Computed values

Formula  Symmetry  System  Method  Remark  Result  lab value
Sr3Cr2O8  C2  (100) surface, 12.9 Å film  DFT-PBEsol  -  average DOS within approximately ±0.2 eV of the Fermi level 0.580 states/eV per atom; spin polarization near the Fermi level 99.92 %; largest atomic spin magnetic moment 0.996 μB  -
BiYO₂I₂  -  Br_I (next to 1 Bi, 4 I, 4 O and 4 Y) in a sheet, site fraction 1/8  WC  doubtful  electron affinity 4.2 eV  -
Sn₃Y₄La₂O₂  I4/mmm, No. 139  (101) slab, film 4.6 angstroms in thickness  DFT-r2SCAN  -  mean nearest-neighbour distance 2.549 angstrom; film thickness t from the outermost nuclear positions 3.617 angstrom; shortest nearest-neighbor distance 2.201 angstrom  -
AlPt₄La₂Si₃  C222, No. 21  Siᵢ⁰, 30-atom supercell, referenced to the pure elements  DFT-HSE06  doubtful: it includes the strain energy of another functional's geometry  ΔE_f 1.4 eV  -
NiWSi  Pnma, No. 62  (001) slab, film 13.9 angstroms in thickness  HISS  -  calculated band-gap energy 0.0 eV  -
Fe₃W₂P  P6₃/mmc, No. 194  V_P⁰, 36-atom simulation cell  DFT-PBEsol  -  average DOS within approximately ±0.4 eV of the Fermi level 1.212 states/eV per atom; spin polarization near the Fermi level -19.29 %; total spin magnetic moment of the cell 15.29 μB; largest atomic spin magnetic moment 1.272 μB  -
U₄Sb₄BiAs₃  I4̄2m, No. 121  -  PET-OMat-S (machine-learned potential)  -  ΔE_f -0.3 eV per atom  -
KB₂SbO₆  R3̄, No. 148  -  vdW-DF2  -  calculated largest energy gap near the Fermi level 3.533 eV; calculated ε(lowest unoccupied) − ε(highest occupied) 3.533 eV  -
ordered In₀.₆Ga₀.₄Te  C2/m, No. 12  -  r²SCAN-L  -  calculated band-gap energy 0.0 eV  -
beta1-Cu3Al  Fm-3m  Pd substituting for Al, 1 in 8  r²SCAN+rVV10  -  average DOS within approximately ±0.4 eV of the Fermi level 0.259 states/eV per atom  -
IrNb  Pmma, No. 51  -  DFT-r2SCAN  -  average DOS within approximately ±0.4 eV of the Fermi level 0.820 states/eV per atom  -
L12 TiAl3  Pm-3m  Ga substituting for Al, 1 in 48  DFT (LDA)  doubtful: it includes the strain energy of another functional's geometry  substitutional energy 0.0 eV  -
Nb₂ScMgN₄  P2/m, No. 10  C_N (next to 2 Mg, 3 Nb and 1 Sc), site fraction 1/16  DFT-r2SCAN  doubtful: the cells may differ in a second way, such as a distortion that only some of them made, so their differences needn't come from the stated change  unit-cell edge length a 5.369 angstrom; unit cell dimension b 3.092 angstrom; length of lattice vector c 5.511 angstrom; average distance from the dopant site to its 6 nearest neighbors 2.177 angstrom; change in cell volume per atom 1.304 %  -
OsAl  Pm-3m  (110) surface, 10.6 Å film  DFT (LDA)  -  surface formation energy 2.8 J/m2  -
GaNi₂La₂  C2/c, No. 15  (010) slab, film 11.0 angstroms in thickness  DFT-HSE06  -  average DOS within approximately ±0.2 eV of the Fermi level 0.606 states/eV per atom  -
Al₃PdMg₃Ge₂  P6̄2m, No. 189  (101̄0) slab, film 11.7 angstroms in thickness  r²SCAN+rVV10  -  work function 3.9 eV  -
Cu₄Pd₅W  P4/mmm, No. 123  (110) slab, film 5.9 angstroms in thickness  optB88-vdW  doubtful: it includes the strain energy of another functional's geometry  surface formation energy 1.9 J/m2  -
AlPdPtMg  F4̄3m, No. 216  (110) slab, film 8.7 angstroms in thickness  DFT-r2SCAN  -  work function 4.5 eV  -
BaRu2BP  I4mm  -  PET-OMAD-S (machine-learned potential)  -  volume 18 Å³ per atom  -
Rh₆ZrGe₄  P6̄m2, No. 187  Cᵢ⁰, 33-atom supercell, referenced to the pure elements  DFT-r2SCAN  -  ΔE_f 1.9 eV  -
LaFI₂  -  Y_La in a sheet, site fraction 1/9  r²SCAN+rVV10  -  electron affinity 3.7 eV  -
spinel MgGa2O4  Fd-3m  -  DFT-HSE06  -  bulk modulus B_0 189 GPa  bulk modulus = 192 GPa (spinel, single crystal, 298 K, calculated from measured stiffnesses)
In3Ga2P4Sb  R3m  -  DFT (LDA)  doubtful: it includes the strain energy of another functional's geometry  ΔE_f -0.2 eV per atom  -
Al12Co2Ni  C2/m  -  EAM (force field)  doubtful: it relaxed to a cell whose proportions differ from the given one's by over 8%  volume 15 Å³ per atom  -
InCo₂Ta  Fm3̄m, No. 225  (110) slab, film 8.6 angstroms in thickness  SevenNet-0 (machine-learned potential)  -  surface formation energy 1.3 J/m2  -
AlIn₄N₂As₃  P1, No. 1  V_As⁰ (site 1 of 3), 30-atom simulation cell  DFT-r2SCAN  -  average DOS within approximately ±0.4 eV of the Fermi level 0.134 states/eV per atom  -
Zn₂Au₃Cu₃Y₈  I4/mmm, No. 139  -  DFT-PBEsol  -  ΔE_f -0.5 eV per atom  -
Hg₂Rb₄O  C2/m, No. 12  -  BEEF-vdW  -  average DOS within approximately ±0.2 eV of the Fermi level 0.380 states/eV per atom  -
SnHgCs₂Te₄  I4̄2m, No. 121  (100) slab, film 9.0 angstroms in thickness  DFT-HSE06  -  calculated band-gap energy 2.1 eV  -
FeNi14Si  P4/mmm  neutral Ni vacancy (site 4 of 5), 32-atom cell  DFT-r2SCAN  -  average DOS within approximately ±0.4 eV of the Fermi level 0.925 states/eV per atom; spin polarization near the Fermi level -62.22 %; total spin magnetic moment of the cell 22.78 μB; largest atomic spin magnetic moment 3.174 μB  -
InCuPdTi  F4̄3m, No. 216  (110) slab, film 8.9 angstroms in thickness  DFT-HSE06  -  calculated band-gap energy 0.0 eV  -
Al₂Ga₂YLa  P3̄m1, No. 164  (112̄0) slab, film 6.4 angstroms in thickness  DFT-HSE06  -  calculated band-gap energy 0.0 eV  -